Simulation summary

| crystal | symmetry | system | theory | remark | highest phonon wavenumber at q = 0 (without LO–TO splitting) [1/cm] |
|---|---|---|---|---|---|
| LiNa2CuSe2 | P-6m2 | +0.5% equibiaxial strain in (0001) | PBEsol | without LO-TO splitting | 453 |
| RuIrCuAl | P4mm | - | SevenNet-l3i5 (machine-learned potential) | without LO-TO splitting | 331 |
| CaPb2TeO6 | Fm-3m | - | SevenNet-l3i5 (machine-learned potential) | without LO-TO splitting | 738 |
| MgHg3O4 | P3m1 | - | MACE-MPA-0 (machine-learned potential) | without LO-TO splitting | 550 |
| FeSe | - | sheet, +1% biaxial strain in its plane | PBEsol | doubtful; without LO-TO splitting | 341 |
| KNaH2 | P4/mmm | +1.5% shear deformation between [110] and [001] | PET-OMat-S (machine-learned potential) | without LO-TO splitting | 797 |
| Ag3SI | R3 | - | vdW-DF-cx | without LO-TO splitting | 266 |
| Na4LiBr5 | I4/mmm | - | PBEsol | without LO-TO splitting | 271 |